Compound	System	Method	Remark	Result
reaction Ni(acac)* → Ni* + acac* on Si-terminated NiSi2(111)	acac: acetylacetonate	RPBE//rev-vdW-DF2	-	forward barrier Ea,fwd, referenced to the adsorbed reactant 0.14 eV
Al(CH₃)₂Cl(a) → Al(CH₃)₂(a) + Cl(a) on Al-terminated Al₃Ti(110) predosed to a coverage of 15.0 F atoms/nm²	slab area 1.4 × 10⁻¹⁴ cm² per cell	RPBE//rev-vdW-DF2	the layer has a lower arrangement that the search missed; the surface itself rearranges; the layer rearranges into a higher form than its reference, and a lower one may exist; may include a further rebuilding of the surface; any barrier to entering the layer is left out; only an estimate, as no saddle converged	TS energy vs. gas-phase reactant -0.24 eV
hydroxylated α-Al₂O₃(0001) surface with 15.3 bridging OH groups per nm²	band of the antisymmetric Hf-O stretch of OH bonded to Hf (mixed with the bend of OH bonded to Hf; the higher in wavenumber of 2 such; one mode per cell) at the reacting site before the step O-H* + O-Hf(OH)3* → (O)2Hf(OH)2* + H2O (earlier: HfCl4 binds at O-H and loses Cl as HCl, then H2O replaces the grafted group's Cl with OH, releasing HCl (three times)), computational cell 1.4 nm² in area	r2SCAN+rVV10	such values missed their lab check in r2SCAN+rVV10	harmonic wavenumber 580 cm⁻¹
fluorinated rutile SnO2(110), with 4.7 terminal F and 4.7 bridging F per nm²	recoil ejection of O from the surface, T = 0 K, cell area A = 1.29 nm², E_recoil = 9.171 eV, outward and ⊥ surface, O bound to 3 substrate Sn atoms, height −2.02 Å relative to the topmost atom, single trajectory	r2SCAN molecular dynamics	-	potential energy change at 71.14 fs 7.72 eV